## a-SiO$_2$ (4.1 Si-CH$_3$/nm²), Si atom (in a molecule with no bond to the surface; bonded to 2 H and 2 N) of intact adsorbed SiH2(NEt2)2, surface coverage 0.69 nm⁻²
r2SCAN on r2SCAN+rVV10 geometries results
remark: one small patch, and a learned potential made the glass
Q$_{Bader}$ of Si (ground state): 2.87 e
Si Bader charge (core-hole state, incl. hole charge): 2.43 e
change in adsorbate Bader electron population from the ground state to the core-hole state (overestimates electron transfer): 0.05

## beta-silicon nitride, C on the Si site neighboring C on the Si site, charge +1, Cs symmetry, local vibrational mode: the 3rd highest of 5, in a phonon gap
r2SCAN results
fraction of the mode's kinetic energy on the defect C atom that is farther from its nearest N: 0.19
fractional contribution to the kinetic energy of the mode from one nitrogen atom located 1.46 Å from the defect carbon: 0.14
fractional contribution to the kinetic energy of the mode from one nitrogen atom located 1.52 Å from the defect carbon: 0.14
fractional contribution to the kinetic energy of the mode from one nitrogen atom located 1.54 Å from the defect carbon: 0.13
fractional contribution to the kinetic energy of the mode from one nitrogen atom located 1.55 Å from the defect carbon: 0.09

## the gas-phase dissociative electron attachment e⁻ + YI2(OH) → YI2 + OH⁻
r2SCAN-D4//ωB97X-D3(BJ) results
remark: not checked against measurements
0 K thermochemical limit for the reaction: 3.94 eV

## cubic diamond (carbon), substitutional Ga
r2SCAN with HSE06 band edges results
remark: the host's gap may be too narrow; this method missed its lab check
acceptor level (0/1-) above E$_v$: 1.31 eV
acceptor level (0/1-) below E$_c$: 3.98 eV

## amorphous InGaZnO$_4$ cooled from the melt at 270 K/ps, O atom (bonded to 1 In, 2 Ga and 1 Zn at 1.88 to 2.08 Å), melt-quench model no. 4, without defects
HSE06 on r2SCAN geometries results
remark: such values missed their lab check; a learned potential made the glass
oxygen-17 quadrupolar coupling C_Q: 2.09 MHz

## gas-phase reaction Nb(NtBu)(OiPr)3 → Nb(NtBu)H(OiPr)2 + Me2CO
ωB97M-V//PBE0-D3(BJ) results
remark: not checked against measurements
ΔH_298K for the reaction: 193.1 kJ/mol
ΔG (298 K, 1 bar): 131 kJ/mol
ΔG (500 K, 1 bar): 88 kJ/mol
ΔG (700 K, 1 bar): 45 kJ/mol

## pristine Mo(110), ordered monolayer of the thiol C11H24OS (R-SH → RS* + ½ H2, R = 11-hydroxyundecyl), molecules packed at 4.77 per nm², 1 to a cell
r2SCAN+rVV10 on rev-vdW-DF2 geometries results
remark: this kind of calculation missed its lab check; such changes were mostly too negative
ΔΦ: -2.84 eV

## zinc-blende GaAs (F-43m), interstitial N, charge 0, spin 1/2, about C2v symmetry, nucleus: As with 1 N at 1.78 Å and 2 Ga at 2.41 Å, with the most spin
r2SCAN on HSE06 geometries results
C$_Q$(⁷⁵As): -91.6 MHz
site spin magnetisation (Voronoi-cell integration): 0.642 electrons

## amorphous Ga$_2$O$_3$, Ga atom (bonded to 5 O; 2.68 Å from the defect) at an O vacancy holding two H (charge 0; as two H on metals; the missing O was bonded to 3 Ga; nearest metals Ga at 1.6 Å, Ga at 1.8 Å, Ga at 2.7 Å, Ga at 2.8 Å and Ga at 3.4 Å)
LAK on r2SCAN geometries results
remark: such values missed their lab check; a learned potential made the glass
⁷¹Ga quadrupolar coupling constant C_Q: 44.6 MHz

## Cl/Al(111) with 10.9 Cl atoms nm⁻² adsorbed on the originally clean surface, cell area 0.83 nm²
r2SCAN+rVV10 results
remark: a rebuilt layer, which a real surface needn't reach
mean QTAIM (Bader) atomic charge of added Cl bonded to 1 Al: -0.82 e
average Cl–Al bond length of added Cl bonded to 1 Al: 2.097 Å

## reactant complex of the gas-phase oxidative addition IrCp + SiH2Cl2 → IrH(SiHCl2)Cp, triplet spin state
PBE0-D3(BJ)//ωB97X-D3(BJ) results
remark: not checked against measurements; strong spin-orbit coupling is left out
enthalpy relative to the separated reactants at 298 K: -120.5 kJ/mol

## SiO2 on 3C-SiC(001), C atom (bonded to 4 Si at 1.85 to 1.89 Å; 1.8 Å into the 3C-SiC from the interface) in a stack
PBEsol ΔSCF on HSE06 geometries results
remark: atoms' shifts narrowly missed their lab check; one small model of the interface
core-level C 1s binding-energy shift (relative to the mean line inside the 3C-SiC): 0.00 eV
initial-state part of the C 1s shift (relative to the mean line inside the 3C-SiC): -0.18 eV
final-state (screening) part of the C 1s shift (relative to the mean line inside the 3C-SiC): 0.18 eV

## bare W(110) surface, reaction MoOF4 → MoF4* + O* at a full inhibitor layer of acetic acid (bound by AcOH → C2H3O2* + ½ H2; 7.4 per nm²), supercell area of 1.48 nm²
optB88-vdW//r2SCAN+rVV10 results
remark: not checked against measurements; from a constrained structure, not a true saddle; the inhibitors move aside, over an unknown barrier
energy of the transition state with respect to the separated reactants: 1.36 eV
ΔE‡ shift of the TS level by the inhibitor (inhibited − uninhibited, best site on each): 5.00 eV

## elementary step RuF₄* + * → RuF₃* + F* on Ru(0001)
RPBE//rev-vdW-DF2 results
remark: this method puts whole depositions too far uphill
energy of reaction with all species adsorbed separately: -0.64 eV

## amorphous multicomponent oxide with In, Ga and Zn cations in a mole ratio of 1:1:2, Zn atom (bonded to 4 O; 2.60 Å from the defect) at an O vacancy holding one H (charge -1; as H on metal; the missing O was bonded to 1 In and 2 Zn; nearest metals Zn at 1.6 Å, Zn at 1.9 Å, In at 2.0 Å, Zn at 3.0 Å and Zn at 3.1 Å)
r2SCAN results
remark: not checked against measurements; a learned potential made the glass; it may ionize in a larger cell; metals trap two of the electrons, and in HSE06 such forms are almost never as stable as charge +1; without the cell's charged background, about 0.2 eV higher per unit of positive charge; with the core hole its sign may differ
initial-state ΔBE(Zn 1s) vs. the Zn mean in the defect-free film: 0.07 eV
initial-state ΔBE(Zn 1s) vs. the same atom without the defect: -0.03 eV

## individual B atom on a suspended single-layer h-BN membrane with an isolated nitrogen monovacancy, at the permeation transition state, relaxed defect with two inequivalent sides, one labeled upper
r2SCAN+rVV10 results
remark: changing places with one of the sheet's atoms may be far easier
computed Γ-point energy gap E$_g$ in a supercell with 71 sheet atoms: 1.82 eV

## the gas-phase dissociation tBuSH → StBu + H, parent molecule: tert-butanethiol
CCSD(T)//ωB97X-D3(BJ) results
remark: not checked against measurements
bond dissociation energy (BDE) at 0 K: 3.73 eV

## titanium disilicide (Fddd), Si randomly substituted for Ti, Ti-site fraction 9%, overall site fraction 2.9/100
LDA on PBEsol geometries results
density of states at the Fermi level: 0.40 states/(eV atom)

## diamond cubic Si (Fd-3m), Al on Si's site next to Al on Si's site, charge -1, spin 1/2, about D3d symmetry, nucleus: Si with 4 Si at 2.34 to 2.36 Å, 3.89 Å from the atom with the most spin, mean of 12 alike
PBEsol on HSE06 geometries results
site spin magnetisation (Voronoi-cell integration): 0.001 electrons

## polar o-phase (Pca21) HfO$_2$ (001) film with 6 layers of metal ions and vacuum on both sides, polar along c, 1×2 lateral cell, O²⁻ excess on the positive face and equal deficit on the negative face, each 1 per 52 Å²
r2SCAN+rVV10 results
remark: not checked against measurements
surface stress f along the 5.01 Å cell axis (f > 0 for tension): -0.10 N/m
surface stress σ$_s$ perpendicular to the 5.01 Å cell vector (negative if compressive): 1.55 N/m
shear surface stress along the 5.01 Å cell edge (absolute value): 0.55 N/m

## gaseous Cl5Sb, the monomer of Sb2Cl10 (SMILES [Cl][Sb-]1([Cl])([Cl])([Cl])[Cl+][Sb-]([Cl])([Cl])([Cl])([Cl])[Cl+]1), from the crystal with space group P21/c, 4 formula units per primitive cell
rev-vdW-DF2 results
net dipole moment: 0.00 D
lowest harmonic vibrational wavenumber: 53 cm-1

## tetragonal (P42/nmc) Hf0.75Zr0.25O2 with Ba on 3.12% of the cation sites and compensating vacancies on 1.56% of the O sites, stress-free, one quasi-random Hf23Zr8BaO63 cell
r2SCAN results
remark: not checked against measurements; the tetragonal cell is distorted, and is tetragonal only on average
⟨ε$_∞$⟩: 4.81

## gas-phase reaction AgEt → AgH + C2H4
CCSD(T)//PBE0-D3(BJ) results
remark: not checked against measurements
single-step barrier height in enthalpy at 298 K: 228.4 kJ/mol

## amorphous multicomponent oxide with In, Ga and Zn cations in a mole ratio of 2:1:1, O atom (bonded to 3 In and 1 Zn; 3.12 Å from the defect) at an O vacancy holding one H (charge +1; as H on metal; the missing O was bonded to 3 In and 1 Zn; nearest metals Zn at 1.9 Å, In at 2.1 Å, In at 2.5 Å, In at 2.6 Å and Zn at 3.5 Å)
HSE06 on r2SCAN geometries results
remark: such values missed their lab check; a learned potential made the glass
oxygen-17 quadrupolar coupling C_Q: 1.70 MHz

## SiO$_2$/Si(001) stack (structure 3), Si atom (bonded to 1 H at 1.69 Å and 4 Si at 2.34 to 2.49 Å; bonded to the added H; 7.8 Å into the Si from the interface) at interstitial H (charge -1; 8.9 Å into the Si from the interface) in a stack
HSE06 ΔSCF results
remark: atoms' shifts narrowly missed their lab check; one small model of the interface; the frozen core made Si's shifts 12% too large in test molecules
Si 2p core-level shift (CLS) referenced to the same atom in the defect-free cell: -0.45 eV

## cubic boron arsenide, Ta on the B site
DD-RSH-CAM results
remark: spin-orbit coupling matters here, and is left out; less sure for a partly filled d or f shell
donor level (1+/0) above E$_v$: 0.73 eV
donor level (1+/0) below E$_c$: 1.06 eV
acceptor level (0/1-) above E$_v$: 1.24 eV
acceptor level (0/1-) below E$_c$: 0.56 eV

## isolated Co atom on defective free-standing ML 1T-HfSe$_2$ (one V_Se, upper Se sublayer)
HSE06+rVV10 on r2SCAN+rVV10 geometries results
remark: not checked against measurements
top-to-bottom penetration barrier (E$_b$) from the as-landed adsorbed state: 1.00 eV
energy barrier for penetration through the sheet from below, measured from the landing site: 0.86 eV

## 4H-silicon carbide, C antisite on the Si site neighboring the C self-interstitial, 4H polytype, charge +2, Cs symmetry, local vibrational mode: the 2nd highest of 5
r2SCAN results
mode kinetic energy fraction on the second of the defect's two C atoms: 0.56
kinetic-energy fraction of the mode carried by the higher-contributing of 2 C atoms 1.46 Å from the defect's C: 0.20
kinetic energy distribution (KED) fraction of the mode for C at 1.46 Å from the defect C (lower-share atom of 2): 0.20
tilt of the oscillation direction away from the c-axis for the other C atom of the defect complex: 90 degrees

## NH$_2$(ads) → NH(ads) + H(ads) on Al-terminated Al$_3$Ta(110)
harmonic transition-state theory on RPBE//rev-vdW-DF2 results
log10 k$_f$(200 °C) in s⁻¹: -1.3
log10 k$_f$(300 °C) in s⁻¹: 1.2
log10 k$_f$(400 °C) in s⁻¹: 3.0
log10(k$_{rev}$/s⁻¹) at 300 °C, per site at unit coverages: 5.0

## formation of [Cu(C$_4$H$_{13}$N$_3$)(H$_2$O)]⁺ from [Cu(H$_2$O)$_4$]⁺ and C$_4$H$_{13}$N$_3$ in water with loss of 3 H$_2$O, ligand, in any protonation state: diethylenetriamine
PBE0-D3(BJ)/SMD//B3LYP-D4 with 12 explicit outer waters results
remark: the same calculation in ωB97M-V/SMD missed its lab check; the method's mean absolute error on like measurements is 2.2 log units
log₁₀ K$_{bind}$ (25 °C): 10.5

## amorphous In-Ga-Zn oxide (In:Ga:Zn = 1:3:2), Ga atom (bonded to 4 O; to 5 O without the defect; 3.67 Å from the defect) at an O vacancy (charge 0; the missing O was bonded to 1 In, 1 Ga and 1 Zn; nearest metals Zn at 1.5 Å, Ga at 1.6 Å, In at 2.5 Å, Ga at 3.1 Å and Ga at 3.1 Å)
r2SCAN results
remark: not checked against measurements; a learned potential made the glass; with the core hole its sign may differ
initial-state ΔBE(Ga 1s) vs. the Ga mean in the defect-free film: 0.19 eV
initial-state ΔBE(Ga 1s) vs. the same atom without the defect: 0.23 eV

## gas-phase silylation Ni(CH2CHCH2)Cp + Si2H6 → Ni(SiH3)Cp + SiH3CH2CHCH2
PW6B95-D3(BJ)//ωB97X-D3(BJ) results
remark: not checked against measurements
298 K reaction enthalpy: 66.9 kJ/mol